one-shot HSE06 on r2SCAN+rVV10 orbitals and geometries run on free-standing (011)-oriented film of polar orthorhombic HfO2 (Pmn21, 5 cation layers thick), indices based on a 3.4 × 5.1 × 3.8 Å cell, 1 HF uptake on each face per 43 Å² cell, faces named relative to the as-cut polar direction (remark: not checked against measurements; the film left that phase as it relaxed, and what it became depends on the search) finished: slab energy in excess of the bulk crystal and free HF at 0 K, divided by the total area of both surfaces = -0.015 J/m^2, E − E_ref (ref.: bulk monoclinic P21/c with isolated HF at 0 K) = 132.1 meV per cation
PBEsol on r2SCAN+rVV10 geometries run on a free-standing (001) film of 8 cation layers cut from polar orthorhombic (Pca21) ZrO2, polar axis c, bare, faces named by its polarization as cut (remark: not checked against measurements; the film left that phase as it relaxed, and what it became depends on the search) finished: surface excess energy per unit area relative to the parent crystal, averaged over both sides = 1.317 J/m^2, ΔE_vac (P+ surface minus P− surface) = 0.00 eV